HoAlO3 (space group Pnma) by r²SCANh -> high-frequency dielectric constant ε∞ 3.70, lowest zone-center optical phonon frequency 102 cm^-1, highest optical phonon frequency for q → 0 including the nonanalytic term 775 cm^-1
Hf4N6Zr (space group Cmcm) by DFT (r2SCAN) -> volume 11.9 Å³ per atom